First-principles data

[r2SCAN meta-GGA] YHf4N6 in C2/m, no. 12: enthalpy of formation = -1.84 eV per atom